formula  space group  method  angle from collinear of the spiral's nearest spins that turn [°]
Fe3(HPO4)2(OH)5·2H2O  P1  r2SCAN+U+rVV10  70